(110) Fr₂RbLuF₆ surface (Fm3̄m), 13.6 Å film | HSE06 | ionization energy 8.39 eV